compound  symmetry  case  method  remark  result
Mg2Cd2S3Se  Amm2  -  hybrid DFT (HSE06)  -  calculated E_gap 2.66 eV
HfZr3Co4Pt4In4  P-43m  parallel spins  HISS  -  density of states within about 0.4 eV of the Fermi energy 0.130 states/eV per atom; near-EF spin polarization 75.89 %; highest spin magnetic moment among all atomic sites 1.907 Bohr magnetons
SrV2O5  Pmmn  -  DFT (r2SCAN)  -  atomic volume 13.3 A^3/atom
GeAsSe  Pnna  +0.75% biaxial strain in the (001) plane  HSE06+D3(BJ)  -  calculated E_gap 2.26 eV
CoNiSi2  P21/m  -  DFT (r2SCAN)  -  magnetic moment per atom 0.12 μB per atom
Hf4FeCuP2  Pm  +3% uniaxial deformation along [001]  AM05  -  density of states within about 0.2 eV of the Fermi energy 0.617 states/eV per atom
GaB5P6  P3m1  +3% biaxial strain in the (10-10) plane  HSEsol  -  density of states within about 0.4 eV of the Fermi energy 0.040 states/eV per atom
Mg2Sn3O8  C2/m  -  DFT (r2SCAN)  -  density 5.473 g/cc; ⟨dNN⟩ 2.035 angstrom; a-axis length 10.02 angstrom; b-axis lattice constant 6.127 angstrom; unit cell dimension c 5.353 angstrom; angle between the a and c axes of the conventional cell 100.3 deg
Ti2Ta5  I4/mmm  -  DFT (PBEsol)  without LO-TO splitting  highest-frequency Γ mode without LO–TO splitting 222 cm⁻¹
Mn3Ir2PdNi6  Pmm2  -  hybrid DFT (HSE06)  -  density of states within about 0.4 eV of the Fermi energy 0.411 states/eV per atom; near-EF spin polarization -4.98 %; highest spin magnetic moment among all atomic sites 4.186 Bohr magnetons
In2AlF6  C2/m  -  hybrid DFT (HSE06)  -  density of states within about 0.2 eV of the Fermi energy 0.037 states/eV per atom
Nb2CoAl3  R-3m  -  N12  -  bulk modulus B 180 GPa
KTlInTiCl6  R3  +1% biaxial strain in the (11-20) plane  MACE-MPA-0 (machine-learned potential)  -  atomic volume 31.3 A^3/atom
YSc2In2N5  C2/m  -  DFT (r2SCAN)  -  atomic volume 12.6 A^3/atom
Hf2Ir2Co2ZnIn  P-4m2  -  DFT (r2SCAN)  -  atomic volume 15.5 A^3/atom
Ti2V2C3N  R-3m  -  vdW-DF2  -  calculated E_gap 0.00 eV